crystal & symmetry & system & functional & remark & result \\
\hline
4H-SiC & P6$_3$mc & Ga replacing Si next to Cl replacing C ($\mathrm{Ga_{Si}}$–$\mathrm{Cl_{C}}$), 4H polytype, charge -1, spin 1/2, on the hexagonal site of C and the hexagonal site of Si, about C1 symmetry, nucleus: Si with 4 C at 1.88 to 1.89 Å and 1 Si at 2.64 Å, 2.64 Å from the atom with the most spin & DD-PBE0 on HSE06 geometries & the isotropic part lacks core polarization & ²⁹Si a$_{iso}$ -32.3 MHz; ²⁹Si anisotropic hyperfine parameter b (with A∥ = a + 2b) -1.20 MHz \\
wurtzite ZnO & P63mc & Cu on Zn's site next to a vacancy of O, net spin 0 μB at charge +1 and 1 μB at charge 0 & DD-r²SCAN & a lower electronic state was found; one charge is never the lowest (negative U); one vibration describes it poorly; such values missed their lab check & Huang–Rhys S of the final charge state +1 after a vertical transition at the geometry of charge state 0 180; ħω_eff, charge state q = +1, along the +1/0 configuration coordinate 13 meV; ħω_eff, charge state q = 0, along the +1/0 configuration coordinate 20 meV \\
O at the Σ3 (111)[1-10] symmetric tilt grain boundary (coherent twin) in fcc Ir & - & substituting for Ir, 1.3 solute atoms per nm² & r2SCAN & - & nearest-neighbor O-Ir distance (shortest) 1.98 Å; q$_{Bader}$(O solute) -0.85 e; normal expansion relative to the clean grain boundary -0.01 Å \\
interstitial H near the interface of amorphous La2O3 on amorphous SiO2 & - & 4.0 Å into the amorphous La2O3 from interface 1, bonded to 1 La + 1 O at charge +1, bonded to 3 La at charge -1 & r2SCAN & one site in one model; includes a wider rearrangement of the stack; the H stays a proton, with its electrons on the stack's own atoms; a charge may be bound only by the small cell; the same calculation in HSE06 missed its lab check & U_eff (q = 0) -1.52 eV \\
the gas-phase ligand exchange HfH3(CH3O) + SiH4 → HfH4 + SiH3OCH3 & - & - & PW6B95-D3(BJ)//ωB97X-D3(BJ) & not checked against measurements & enthalpy of reaction at 298 K 143.3 kJ/mol \\
β-Ga$_2$O$_3$ & - & Mo replacing Ga ($\mathrm{Mo_{Ga}}$), charge +1, spin 1, on the Ga site with 6 O at a mean 2.00 Å, about C1 symmetry, nucleus: Ga with 4 O at 1.83 to 1.85 Å, 3.38 Å from the atom with the most spin & DD-PBE0 on HSE06 geometries & the isotropic part lacks core polarization & ⁶⁹Ga isotropic hyperfine coupling 29.1 MHz; Ga-69 dipolar hyperfine constant A$_{dip}$ (A∥ = A$_{iso}$ + 2A_dip) 1.49 MHz \\
sulfur diffusion along the (11$\bar{2}$4)[1$\bar{1}$00] symmetric tilt grain boundary in hexagonal close-packed ruthenium & - & - & RPBE & the same calculation in r2SCAN missed its lab check; may depend on the cell's width & E$_m$ of the S–vacancy complex on Ru sites, ∥ [22$\bar{4}$$\bar{3}$] 1.46 eV \\
rutile TiO2 & P42/mnm & Re on Ti's site, charge 0, spin 3/2, about D2h symmetry, nucleus: Ti with 6 O at 1.93 to 1.99 Å, 3.58 Å from the atom with the most spin, mean of 4 alike & PBEsol on HSE06 geometries & - & atomic spin population (Voronoi partitioning) 0.043 electrons \\